Simulation summary

[hybrid DFT (HSE06)] N substitutional at the Se site of freestanding single-layer 1T-SnSe₂ (remark: such sites, shapes and spins missed their lab check): N_↑ − N_↓ (q = +2) = 1 μ_B, shortest N–Se interatomic distance at charge +2 = 1.79 Å, Bader charge on N (q = +2) = -1.23 e, N_↑ − N_↓ (q = +1) = 0.0 μ_B, shortest N–Se interatomic distance at charge +1 = 1.85 Å, Bader charge on N (q = +1) = -1.30 e
[hybrid DFT (HSE06)] Au adatom adsorbed above the outer S atomic plane of free-standing monolayer Janus 2H-MoSSe (remark: such sites, shapes and spins missed their lab check): N_↑ − N_↓ (q = +1) = 0.0 μ_B, shortest Au–S interatomic distance at charge +1 = 2.25 Å, height of the Au atom above the outermost atomic plane (q = +1) = 2.20 Å, Bader charge on Au (q = +1) = 0.34 e, N_↑ − N_↓ (q = 0) = 1 μ_B, shortest Au–S interatomic distance at charge 0 = 2.37 Å
[hybrid DFT (HSE06)] an O vacancy with added F near the interface of amorphous Al2O3 on β-Ga2O3(-201), 1.1 Å into the amorphous Al2O3 from interface 1 (remark: one site in one model): net spin magnetic moment in charge state +1 = 0.00 μ_B, nearest-neighbour distance of the F atom (F–Al), q = +1 = 1.826 Å, q_IAO(F), charge state +1 = -0.46 e
[hybrid DFT (HSE06)] missing O atom with F added, near the boundary of amorphous HfO₂ on amorphous In₂O₃, 6.5 Å into the a-In₂O₃ from interface 1 (remark: one site in one model): net spin magnetic moment in charge state +1 = 0.00 μ_B, nearest-neighbour distance of the F atom (F–In), q = +1 = 2.26 Å, q_IAO(F), charge state +1 = -0.53 e
[hybrid DFT (HSE06)] W_In with added H near the a-Al₂O₃/a-In₃GaZn₂O₈ interface, 0.3 Å into the a-In₃GaZn₂O₈ from interface 1 (remark: one site in one model): net spin magnetic moment in charge state +4 = 0.00 μ_B
[hybrid DFT (HSE06)] adsorbed Au atom (Au_ad) on free-standing monolayer 1T-ZrSe₂ (remark: such sites, shapes and spins missed their lab check): N_↑ − N_↓ (q = +1) = 0.0 μ_B, shortest Au–Se interatomic distance at charge +1 = 2.50 Å, height of the Au atom above the outermost atomic plane (q = +1) = 0.62 Å, Bader charge on Au (q = +1) = -0.07 e, N_↑ − N_↓ (q = 0) = 1 μ_B, shortest Au–Se interatomic distance at charge 0 = 2.50 Å
[hybrid DFT (HSE06)] O vacancy near the interface of Al₂O₃ on cation-terminated In₀.₅Ga₀.₅As(001), 5.8 Å into the amorphous Al2O3 from interface 2, the lower cation-terminated (001) face of In0.5Ga0.5As against Al2O3, at a site bonded to 3 Al (remark: one site in one model): net spin magnetic moment in charge state +2 = 0.00 μ_B, shortest distance between Al atoms on opposite sides of the vacancy, charge state +2 = 4.01 Å
[hybrid DFT (HSE06)] an N vacancy with added 2 F near the interface of Si3N4 on Si(001), 0.1 Å into the Si from interface 1 (remark: one site in one model): net spin magnetic moment in charge state 0 = 1 μ_B, Hirshfeld spin population of the most spin-polarized atom, Si, charge state 0 = 0.50 μ_B
[hybrid DFT (HSE06)] Au_ad on free-standing ML 2H-WS₂ (remark: such sites, shapes and spins missed their lab check): N_↑ − N_↓ (q = +1) = 0.0 μ_B, shortest Au–S interatomic distance at charge +1 = 2.26 Å, height of the Au atom above the outermost atomic plane (q = +1) = 2.20 Å, Bader charge on Au (q = +1) = 0.35 e, N_↑ − N_↓ (q = 0) = 1 μ_B, shortest Au–S interatomic distance at charge 0 = 2.41 Å
[hybrid DFT (HSE06)] As_In defect in a free-standing InSe monolayer (remark: such sites, shapes and spins missed their lab check): N_↑ − N_↓ (q = +2) = 0.0 μ_B, shortest As–Se interatomic distance at charge +2 = 2.40 Å, Bader charge on As (q = +2) = 0.41 e, N_↑ − N_↓ (q = +1) = 1 μ_B, shortest As–Se interatomic distance at charge +1 = 2.44 Å, Bader charge on As (q = +1) = 0.34 e
[hybrid DFT (HSE06)] an O vacancy near the interface of SiO2 on Si3N4, 4.1 Å into the amorphous SiO2 from interface 2, at a site bonded to 2 Si (remark: one site in one model): net spin magnetic moment in charge state -1 = 1 μ_B, shortest distance between Si atoms on opposite sides of the vacancy, charge state -1 = 4.95 Å, Hirshfeld spin population of the most spin-polarized atom, Si, charge state -1 = 0.71 μ_B
[hybrid DFT (HSE06)] a Si dangling bond (backed by two Ge and one Si) near the interface of HfO2/SiO2 on Si0.75Ge0.25(001) strained to Si, 0.6 Å into the Si0.75Ge0.25 from interface 4, the lower (001) face of Si0.75Ge0.25 against SiO2 (remark: one site in one model): net spin magnetic moment in charge state -1 = 0.00 μ_B, nearest-neighbour distance of the Si atom (Si–Ge), q = -1 = 2.401 Å, q_IAO(Si), charge state -1 = -0.28 e
[hybrid DFT (HSE06)] an O vacancy with added N near the interface of orthorhombic Hf0.5Zr0.5O2(100) on amorphous SiO2, 0.3 Å into the orthorhombic Hf0.5Zr0.5O2 from interface 1 (remark: one site in one model): net spin magnetic moment in charge state 0 = 1 μ_B, nearest-neighbour distance of the N atom (N–Si), q = 0 = 1.693 Å, q_IAO(N), charge state 0 = -0.74 e, Hirshfeld spin population of the most spin-polarized atom, N, charge state 0 = 0.72 μ_B
[hybrid DFT (HSE06)] a vacancy of S beside a vacancy of S in the same plane in free-standing monolayer WSSe (Janus 2H) (remark: such sites, shapes and spins missed their lab check): N_↑ − N_↓ (q = +1) = 1 μ_B, N_↑ − N_↓ (q = 0) = 0.0 μ_B, N_↑ − N_↓ (q = -1) = 1 μ_B
[hybrid DFT (HSE06)] Ta on Zr's site beside an adatom of H in free-standing monolayer 1T-ZrS2 (remark: such sites, shapes and spins missed their lab check): N_↑ − N_↓ (q = 0) = 0.0 μ_B, shortest Ta–H interatomic distance at charge 0 = 1.71 Å, Bader charge on Ta (q = 0) = 2.16 e, shortest H–Ta interatomic distance at charge 0 = 1.71 Å, Bader charge on H (q = 0) = -0.23 e, N_↑ − N_↓ (q = -1) = 1 μ_B
[hybrid DFT (HSE06)] O vacancy near the Si(001)/SiO₂ boundary (model no. 2), 5.2 Å from interface 1 in a-SiO₂, coordinated by 2 Si (remark: one site in one model): net spin magnetic moment in charge state +2 = 0.00 μ_B, shortest distance between Si atoms on opposite sides of the vacancy, charge state +2 = 5.67 Å
[hybrid DFT (HSE06)] As adatom on freestanding 1L β-arsenene (remark: such sites, shapes and spins missed their lab check): N_↑ − N_↓ (q = +1) = 0.0 μ_B, N_↑ − N_↓ (q = 0) = 1 μ_B, N_↑ − N_↓ (q = -1) = 0.0 μ_B
[hybrid DFT (HSE06)] V_N near the Si₄O₅N₂/Si(001) interface, 0.4 Å from interface 1 in a-Si₄O₅N₂, coordinated by 3 Si (remark: one site in one model): net spin magnetic moment in charge state 0 = 1 μ_B, shortest distance between Si atoms on opposite sides of the vacancy, charge state 0 = 2.42 Å, Hirshfeld spin population of the most spin-polarized atom, Si, charge state 0 = 0.42 μ_B
[hybrid DFT (HSE06)] a vacancy of Si in free-standing monolayer WSi2N4 (remark: such sites, shapes and spins missed their lab check): N_↑ − N_↓ (q = -1) = 1 μ_B, N_↑ − N_↓ (q = -2) = 0.0 μ_B
[hybrid DFT (HSE06)] interstitial hydrogen near the interface between amorphous ZrO₂ and the underlying amorphous Al₂O₃, distance to interface 1 = 0.6 Å, in a-Al₂O₃, CN(O) = 1 at q = +1, CN(Al) = 1 and CN(Zr) = 1 at q = -1 (remark: one site in one model): net spin magnetic moment in charge state -1 = 0.00 μ_B, nearest-neighbour distance of the H atom (H–Al), q = -1 = 1.705 Å, q_IAO(H), charge state -1 = -0.22 e
[hybrid DFT (HSE06)] intralayer W_i in freestanding 1L-WSe₂ (2H, biaxial strain ε = +4%) (remark: may be a broken-symmetry spin state; such sites, shapes and spins missed their lab check): N_↑ − N_↓ (q = -1) = 1 μ_B
[hybrid DFT (HSE06)] Ga vacancy with added 2 H near the interface of amorphous SiO₂ on amorphous InGaZnO₄, 2.6 Å into the a-InGaZnO₄ from interface 1 (remark: one site in one model): net spin magnetic moment in charge state +3 = 0.00 μ_B
[hybrid DFT (HSE06)] H_Se defect in a free-standing GaSe monolayer (remark: such sites, shapes and spins missed their lab check): N_↑ − N_↓ (q = +1) = 0.0 μ_B, shortest H–Ga interatomic distance at charge +1 = 1.86 Å, Bader charge on H (q = +1) = -0.46 e, N_↑ − N_↓ (q = 0) = 1 μ_B, shortest H–Ga interatomic distance at charge 0 = 1.61 Å, Bader charge on H (q = 0) = -0.42 e
[hybrid DFT (HSE06)] Fe_Mo-V_S defect pair in a free-standing 2H-MoS₂ monolayer (remark: the spin is unsure; may be a broken-symmetry spin state; such sites, shapes and spins missed their lab check): N_↑ − N_↓ (q = -1) = 1 μ_B